[r2SCAN ΔSCF on r2SCAN+rVV10 geometries] SiO2(101) (α-cristobalite, OSiMe3: 2.4 nm⁻², OH: 2.4 nm⁻²), O atom (in a molecule with no bond to the surface; bonded to C and Hf; one of 4 alike) of intact adsorbed Hf(OMe)4, adsorbed at an areal density of 0.61/nm² (remark: not checked against measurements; one of several forms of this termination): core-level O 1s binding-energy shift (relative to O bonded to C and Hf in gaseous Hf(OMe)4) = -0.45 eV, initial-state part of the O 1s shift (relative to O bonded to C and Hf in gaseous Hf(OMe)4) = 0.25 eV, final-state (screening) part of the O 1s shift (relative to O bonded to C and Hf in gaseous Hf(OMe)4) = -0.70 eV
[r²SCAN] lateral Ge transport along the coincidence interface of the (111) face of Cu with the Si-terminated (111) face of 3C-SiC, domain-matched at 13:9 surface unit cells, 13.9° twist, SiC carrying strains of -1.4% and -1.4% (remark: this method missed its lab check; an idealized interface): migration barrier of the pair of substitutional Ge and a vacancy on Cu sites (along [-101]) = 0.96 eV, migration barrier of the pair of substitutional Ge and a vacancy on Cu sites (along [1-21]) = 0.96 eV
[DD-PBE0 on HSE06 geometries] hexagonal gallium nitride, hydrogen–manganese complex (H_i–Mn_Ga), charge 0, spin 5/2, about C3v symmetry, nucleus: N with 4 Ga at 1.99 to 2.00 Å and 1 Mn at 2.46 Å, 2.46 Å from the atom with the most spin: isotropic ¹⁴N hyperfine coupling a = 5.25 MHz, axial ¹⁴N hyperfine coupling b (A∥ = a + 2b) = 0.49 MHz, quadrupole coupling eQVzz/h of ¹⁴N = 0.35 MHz, net spin on the atom (in its Voronoi cell) = 0.068 electrons
[r2SCAN ΔSCF] non-crystalline Ga-Zn oxide of metal composition Ga:Zn = 2:1, Zn atom (neighbours O at 1.85, 1.85 and 1.95 Å; nearest metal Zn at 2.96 Å; 2.29 Å from the defect) at an O vacancy (charge +2; the missing O was bonded to 2 Ga and 1 Zn; nearest metals Ga at 2.3 Å, Zn at 2.3 Å, Ga at 2.4 Å, Ga at 3.1 Å and Ga at 3.4 Å) (remark: not checked against measurements; a learned potential made the glass; without the cell's charged background, about 0.2 eV higher per unit of positive charge): core-level Zn 2p binding-energy shift (relative to its element's mean in the defect-free film) = 0.25 eV